Calculations on Co2PdCuO in P4/mmm with RPA@PBEsol (remark: doubtful: it includes the strain energy of another functional's geometry) yield an excess enthalpy over a mechanical mixture of Pm-3m Pd3CuO and Pm-3m Co3CuO of -9.729 meV per atom.